Compound & Symmetry & Theory & Remark & Magnetic moment [μB per atom] \\
\hline
PCl5 & R3m & r2SCAN+D4 & - & 0.00 \\
K$_{2}$VO(P$_{2}$O$_{7}$) & P4bm & r²SCAN & the magnetic order is undecided & 0.00 \\
PbICl & P-62m & r2SCAN+rVV10 & - & 0.00 \\
CuSiB$_{6}$ & Pbcn & HSEsol & - & 0.00 \\
BaIr$_{2}$GeAs & I4mm & r²SCAN & - & 0.00 \\
half-Heusler LiZnAs & - & r2SCANh & - & 0.00 \\
FeRuSi$_{2}$ & Fm$\bar{3}$m & GGA-PBE & - & 0.00 \\
Ta$_{2}$NiCSe & R$\bar{3}$m & r2SCAN+rVV10 & - & 0.00 \\
Cs$_{2}$MgVCl$_{6}$ & P$\bar{3}$m1 & r2SCAN+rVV10 & - & 0.00 \\
CsAu$_{3}$S$_{2}$ & R$\bar{3}$m & r²SCAN & - & 0.00 \\
RbPaS$_{3}$ & Pm$\bar{3}$m & r²SCAN & - & 0.00 \\
NiHfO$_{3}$ & R$\bar{3}$ & r2SCAN+U & - & 0.00 \\
NpRh$_{2}$Sb$_{2}$ & I4/mmm & GGA-PBE & - & 0.00 \\
Ti$_{3}$S$_{2}$Br$_{6}$ & P$\bar{3}$m1 & r2SCAN+rVV10 & the magnetic order is undecided & 0.18 \\
BiTiOsO6 & P312 & r²SCAN & - & 0.00 \\
LiNi2ZnB2 & P6222 & r²SCAN & - & 0.00 \\
Mn$_{2}$CoAs & I4$_{1}$/amd & r²SCAN & - & 0.31 \\
Mg$_{7}$Zn & C2/m & r²SCAN & - & 0.00 \\
Si$_{9}$C$_{6}$N$_{4}$ & Cm & GGA-PBE & - & 0.00 \\
CaCO$_{3}$ & P6$_{3}$22 & optB86b-vdW & - & 0.00 \\
Ra$_{2}$PbPoO$_{6}$ & C2/m & HSE06 & - & 0.00 \\
CsCu3TiS4 & C222 & r2SCAN+rVV10 & - & 0.00 \\
LiCaF3 & R3c & r²SCAN & - & 0.00 \\
CeBa2F8 & I4/mmm, no. 139 & r²SCAN & - & 0.00 \\